gaseous Au(OH), name: hydroxogold by PBE0-D3(BJ)//ωB97X-D3(BJ) (remark: not checked against measurements) => vertical IP 9.82 eV, ionization energy (adiabatic) 9.81 eV, electron affinity at the fixed neutral geometry 1.53 eV, adiabatic electron affinity (AEA) 1.63 eV, anion vertical electron detachment energy (VEDE) 1.84 eV
(Mg, Si)-codoped w-AlN with Mg on 4.17% and Si on 4.17% of cation sites, no applied stress, one SQS realization with cell contents Al44Mg2Si2N48, uniformly poled (one domain) by DFT-PBEsol (remark: not checked against measurements) => elastic constant C11 371 GPa, elastic constant C12 134 GPa, elastic constant C13 106 GPa, elastic constant C33 348 GPa, elastic constant C44 109 GPa
InGaZnO4 in a low-density amorphous state at 4.75 g/cm³, H atom (neighbours In at 1.86 Å (which has 4 O), In at 2.02 Å (5 O); nearest O at 2.77 and 2.82 Å) at an O vacancy holding one H (charge 0; as H on metal; the missing O was bonded to 2 In and 1 Ga; nearest metals Ga at 1.8 Å, In at 2.2 Å, In at 2.4 Å, Ga at 3.3 Å and Zn at 3.3 Å) by HSE06 on r2SCAN geometries (remark: not checked against measurements; a learned potential made the glass; it may ionize in a larger cell; this form is never the stable one in HSE06) => isotropic hyperfine coupling a_iso(¹H) 45.4 MHz, smallest-magnitude principal value of the ¹H hyperfine tensor 42.2 MHz, intermediate-magnitude principal value of the ¹H hyperfine tensor 42.3 MHz, principal ¹H hyperfine coupling constant of greatest magnitude 51.7 MHz
amorphous 1:3:6 indium-gallium-zinc oxide, random O atom, no defects by LAK with a full core hole on r2SCAN geometries (remark: such values missed their lab check; a learned potential made the glass) => O K-edge XAS onset energy averaged over 32 sites (at a cross section of 0.25 Mb, broadened by 1 eV, aligned to the experimental ZnO peak) 532.24 eV, min E_onset of the O K edge (32 sites, σ_abs = 0.25 Mb, broadening 1 eV, aligned to exp. ZnO peak) 531.38 eV, highest O K-edge XAS onset energy among 32 sites (at a cross section of 0.25 Mb, broadened by 1 eV, aligned to the experimental ZnO peak) 533.22 eV, O K-edge onset std. dev. (1σ, 32 sites) 0.44 eV, ⟨E_onset⟩ of O K-edge XAS over the 4 sites bound to 2 Ga and 1 Zn (σ = 0.25 Mb, 1 eV smearing, energy scale set by the measured ZnO peak) 532.49 eV, ⟨E_onset⟩ of O K-edge XAS over the 3 sites bound to 1 Ga and 2 Zn (σ = 0.25 Mb, 1 eV smearing, energy scale set by the measured ZnO peak) 532.24 eV
(CH3)3CNH2 adsorbed on Si-terminated TaSi2(10-12) by detailed balance with unit sticking on rev-vdW-DF2 (remark: this method missed its lab check on binding energies) => lg(k_des/s⁻¹) at T = 200 °C 5.9, lg(k_des/s⁻¹) at T = 300 °C 7.8, lg(k_des/s⁻¹) at T = 400 °C 9.2
AlBr* on Mo(111) by optB88-vdW//rev-vdW-DF2 (remark: the same calculation in rev-vdW-DF2 missed its lab check on binding energies; some starts fell apart, so it may be short-lived) => ΔG of adsorption at 200 °C and a pressure of 10 Pa, harmonic adsorbate model -2.30 eV, ΔG of adsorption at 300 °C and a pressure of 10 Pa, harmonic adsorbate model -2.06 eV, ΔG of adsorption at 400 °C and a pressure of 10 Pa, harmonic adsorbate model -1.82 eV
TiAl in P4/mmm, interstitial C, under 1 bar each of CH4 and H2, if no compound forms by DFT-r2SCAN (remark: not checked against measurements; run without spin, though r2SCAN would give the crystal moments; beyond the dilute limit, so only a formal value) => base-10 logarithm of the solid solubility of carbon at 100 °C in atoms per matrix atom 2.4, base-10 logarithm of the solid solubility of carbon at 400 °C in atoms per matrix atom 3.5, base-10 logarithm of the solid solubility of carbon at 800 °C in atoms per matrix atom 4.2
protolytic elimination of HF from GaF3 + HCl to form GaClF2 in the gas phase by PBE0-D3(BJ)//ωB97X-D3(BJ) (remark: the same calculation in ωB97M-V missed its lab check on activation energies; the saddle lies below the separated products) => activation enthalpy at 298 K relative to the separated reactants on the singlet surface -41.8 kJ mol⁻¹
the reaction AlF2* → AlF* + F* on Ru(0001) by harmonic transition-state theory on rev-vdW-DF2 (remark: this method missed its lab check on barriers) => log10 of the rate constant of the forward reaction in s⁻¹ at 200 °C 2.8, log10 of the rate constant of the forward reaction in s⁻¹ at 300 °C 4.6, log10 of the rate constant of the forward reaction in s⁻¹ at 400 °C 5.8, log₁₀(k_−1/s⁻¹), reverse step, per site with θ = 1 for each reacting adsorbate, T = 300 °C 11.0
amorphous Ga-Zn oxide (Ga:Zn = 5:1), Ga atom (with a share of the trapped electrons; neighbours O at 1.89, 1.90, 1.95 and 2.10 Å; nearest metal Ga at 2.38 Å; 1.45 Å from the defect) at an O vacancy holding one H (charge -1; as H on metal; the missing O was bonded to 2 Ga and 2 Zn; nearest metals Ga at 1.4 Å, Ga at 1.7 Å, Ga at 2.1 Å, Ga at 3.0 Å and Ga at 3.6 Å) by LAK ΔSCF on r2SCAN geometries (remark: not checked against measurements; a learned potential made the glass; metals trap two of the electrons, and in HSE06 such forms are almost never as stable as charge +1; without the cell's charged background, about 0.2 eV higher per unit of positive charge) => Ga 2p chemical shift in binding energy, referenced to the average of all Ga sites in the defect-free film -0.88 eV
C5H5 adsorbate layer on CoAl(110) terminated by both Al and Co, 1.6 nm² surface supercell by r2SCAN+rVV10//rev-vdW-DF2 (remark: not checked against measurements; lies above a mixture of thinner and denser layers in rev-vdW-DF2; the slab's lower magnetic state isn't used) => integral formation energy per adsorbate at 3.8 nm⁻², CH4(g)/H2(g) references 5.53 eV
pristine (100) surface of TiN, reaction ZrCl4 → ZrCl3* + Cl* at a full inhibitor layer of butanethiol (bound by BuSH → C4H9S* + ½ H2; 5.6 per nm²), 1.78 nm² surface unit cell by r2SCAN+rVV10 (remark: not checked against measurements; other bonds change too; the inhibitors move aside, over an unknown barrier; the reference layer relaxed to a lower form) => ΔE, separated reactants → adsorbed products 0.77 eV
Re2Al in I4/mmm, 0.2 at.% excess Re by PBEsol + transition-state theory with r2SCAN vibrations (remark: the same calculation in r2SCAN missed its lab check on diffusion in compounds; a lower path may exist) => Ea(Df.u., ⊥ c, 300 °C) for net transport of whole formula units, non-tracer 5.17 eV, log10 D of whole formula units (D in cm²/s, net transport, not tracer) at 100 °C, perpendicular to the c axis -72.1, log10 D of whole formula units (D in cm²/s, net transport, not tracer) at 300 °C, perpendicular to the c axis -47.7, log10 D of whole formula units (D in cm²/s, net transport, not tracer) at 400 °C, perpendicular to the c axis -40.9
α-cristobalite SiO2(101) with 4.9 single silanols per nm², after adsorbing 3.7 HCl per nm², 1.63 nm² cell by HSE06//r2SCAN+rVV10 => shift of the vacuum level from the unmodified surface, relative to the potential deep in the slab 1.03 eV
MoF6 in Pnma by optB88-vdW//rev-vdW-DF2 (remark: not checked against measurements; has imaginary modes) => E_f -2.65 eV atom⁻¹
Pt(110) slab, initially bare, with Cl surface coverage of 2.3 atoms per square nanometre, reaction HCl(g) → Cl(surface) + 1/2 H2(g), surface unit cell of 0.87 nm² by r2SCAN+rVV10 (remark: this method missed its lab check; its electronic state is in doubt; r2SCAN+rVV10's magnetism here may be an artefact) => integral reaction energy at this coverage, averaged from zero coverage -1.23 eV
hydrogen-terminated silicon (100)-(2×1) with one hydrogen atom at each end of every dimer, band of the scissor of CH2 bonded to C and N (mixed with the antisymmetric deformation of CH3 bonded to C; antisymmetric deformation of CH3 bonded to N; 2 modes per cell) at the reacting site after the step Si-H* + Hf(NEtMe)4 → Si-Hf(NEtMe)3* + HNEtMe, 1.2 nm² supercell by r2SCAN+rVV10 (remark: the product may have lower forms) => harmonic frequency ω of the band's lowest-frequency mode 1470 1/cm, position of the band's highest-lying mode in the harmonic approximation 1490 1/cm
gaseous CHCl, name: chloromethylene by ωB97M-V//ωB97X-D3(BJ) (remark: a ground state's spin is unsure) => GS spin multiplicity 1
amorphous In-Ga-Zn oxide (In:Ga:Zn = 2:3:1), O atom (neighbours Ga at 1.79 Å (which has 4 O), Ga at 2.00 Å (5 O), In at 2.13 Å (5 O); 2.48 Å from the defect) at interstitial H (charge -1; as H on metal; nearest metals Ga at 1.8 Å, In at 2.0 Å, Ga at 2.8 Å, Ga at 3.0 Å and Ga at 3.2 Å) by DFT-r2SCAN (remark: such values missed their lab check; a learned potential made the glass; usually not the lowest form at this charge; the sign means little, as η is near 1) => electric quadrupole coupling constant C_Q of the O-17 nucleus -3.97 MHz, ηQ 0.98
gaseous SiMe2(OSiH3), name: dimethyl(siloxo)silicon by ωB97X-D3(BJ) => distance from the silicon centre to a ligand carbon atom 1.871 Å, distance from the silicon centre to a ligand oxygen atom 1.655 Å, C-Si-C angle (at the central atom) 111 degrees, smallest C-Si-O angle (at the central atom) 107 degrees, largest C-Si-O angle (at the central atom) 109 degrees
one Na atom on free-standing monolayer 1H-WSe2 with O in place of one Se of the upper face, where it lands from above by r2SCAN+rVV10 => Bader charge of Na 0.92 e, minimum Na–O distance 2.19 Å, minimum Na–Se distance 3.06 Å, minimum Na–W distance 3.37 Å
Mo atom dissolved interstitially in amorphous Ta2O5, +6 charge state, Fermi level at the middle of the gap, averaged over supercells using the most stable site in each by HSE06 on r2SCAN geometries (remark: not checked against measurements; a learned potential made the glass) => solution energy relative to a free Mo atom -7.81 eV
bare monoclinic HfO2(-111), ordered monolayer of the carboxylic acid C12H22O2 (R-COOH → RCOO* + H*, R = undec-10-enyl, H* on a surface anion), 4.58 molecules per nm², 2 per cell by rev-vdW-DF2 (remark: this kind of calculation missed its lab check) => ML thickness (top atom of uncoated substrate to top atom of film, leaving out H) 12.3 Å
amorphous Si3N4 with 4.3 NH2 and 4.3 NH per nm², etch step (*N)2SiF2 + HF(g) → (*N)SiF3 + *NH (HF breaking the Si-N back bond; once the site has reacted with 1 HF), at the Si that starts bonded to F at 1.59, F at 1.61, N at 1.73 and N at 1.75 Å, whose 1.73 Å bond breaks, 1.16 nm² cell by HSE06-D3(BJ)//r2SCAN+rVV10 with a ωB97M-V cluster correction (remark: not checked against measurements; its edge-sharing tetrahedra may be unusually reactive; one patch of a glass that a learned potential made; one site of one small amorphous model; the surface is metastable, as it has a lower form) => E_rxn (product minus isolated reactants) -0.14 eV
gaseous GeH2(iPr), name: dihydrido(isopropyl)germanium by ωB97M-V without VV10//ωB97X-D3(BJ) => μ 0.99 D
gaseous AlH2(NHtBu), name: (tert-butylamido)dihydridoaluminium by r2SCAN-D4//ωB97X-D3(BJ) (remark: this method's mean absolute error is over its lab check's limit) => vertical IP 8.68 eV
CH3N(CH)CH adsorbed on Al/Rh-terminated RhAl(110) by r2SCAN+rVV10//rev-vdW-DF2 (remark: the same calculation in rev-vdW-DF2 missed its lab check) => E_f [CH4(g)/NH3(g)/H2(g) reference] 4.32 eV
scandium-doped Hf0.5Zr0.5O2 in the polar Pca2_1 phase, Sc on 6.25% of cation sites with compensating V_O on 1.56% of O sites, (111) film, -3% biaxial strain, Hf15Zr15Sc2O63 SQS cell, homogeneous polarization switching with polar and spacer layers interchanged by DFT-PBEsol (remark: the same calculation in r2SCAN+rVV10 missed its lab check; real films switch at far lower fields) => intrinsic coercive field from the maximum slope of the switching path, forward 9.7 MV/cm, backward-switching intrinsic Ec, from the steepest gradient of the energy–polarization path 7.3 MV/cm
gaseous FeF2 by ωB97M-V//PBE0-D3(BJ) => multiplicity of the most stable spin state 5
aqueous conversion of [Ce(C3H3O4)(OH)(H2O)6]²⁺ (square antiprismatic, singlet, ligand bound by 1 carboxyl O, protonated at carboxyl O) to [Ce(C3H2O4)(H2O)7]²⁺ (tricapped trigonal prismatic, singlet, ligand bound by 2 carboxyl O), balanced by liquid water; ligand, in any protonation state: malonate by r2SCAN-D4/SMD//B3LYP-D4 with no outer waters (remark: not checked against measurements) => standard-state Gibbs free energy change (25 °C) 9.8 kJ mol⁻¹
amorphous 1:1:2 indium-gallium-zinc oxide, Ga atom (bonded to 4 O; 3.41 Å from the defect) at interstitial H (charge -1; as H on metal; nearest metals Ga at 1.6 Å, Ga at 2.4 Å, In at 2.4 Å, Zn at 2.5 Å and Zn at 3.2 Å) by DFT-r2SCAN (remark: not checked against measurements; a learned potential made the glass; usually not the lowest form at this charge; without the cell's charged background, about 0.2 eV higher per unit of positive charge; with the core hole its sign may differ) => initial-state contribution to the Ga 1s binding energy shift from the average over Ga atoms in the defect-free film 0.08 eV, Ga 1s binding energy shift in the initial-state approximation, relative to the same atom without the defect -0.11 eV
dissociation of adsorbed SiFN(CH3)2 into SiN(CH3)2* and F* on Si-terminated t-MoSi2(112) (tetragonal) by rev-vdW-DF2 (remark: not checked against measurements; the surface itself rearranges) => ΔE of reaction with adsorbates at infinite separation -0.03 eV